## the reaction TiI* → Ti* + I* on N/Ti-terminated TiN(100)
optB88-vdW//rev-vdW-DF2 results
remark: the same calculation in rev-vdW-DF2 missed its lab check; the top lies below the separated reactants or products
Ea from the adsorbed reactant: 0.84 eV

## N2O* → NO* + N* on Rh(111)
RPBE//rev-vdW-DF2 results
remark: the reactant is unbound in this method, so this means little
Ea from the adsorbed reactant: 0.37 eV